Simulation summary

Formula; Space group; Case; Functional; Remark; Result
HgSO4; Pmn21; (100) surface, 13.1 Å film; PBEsol; -; "average nearest-neighbour interatomic distance 1.612 Å; slab thickness between the outermost nuclei 12.12 Å; shortest interatomic distance d_min 1.477 Å"
Ba1 Fe2 S4; No. 87; (1 0 0)-oriented surface, 3.6 Å thick film; r²SCAN; doubtful; E_vac − EF 4.41 eV
C2 Mo1 Ta1; No. 187; -; SevenNet-l3i5 (machine-learned potential); -; "shear modulus (VRH average) 154.0 GPa; aggregate Young's modulus Y (VRH) 390.4 GPa; elastic stiffness c11 471.4 GPa; elastic stiffness c12 190.9 GPa; elastic stiffness c13 140.8 GPa; elastic stiffness c33 643.8 GPa"
Ga3 In1 S2 Se2; No. 156; Br_Se (site 1 of 2), 12.5% Br doping; PBE+D3(BJ); -; "length of lattice vector a 3.769 Å; average nearest-neighbor distance at the 3-coordinate dopant site 2.694 Å; lattice volume change on a per-atom basis 1.076 %"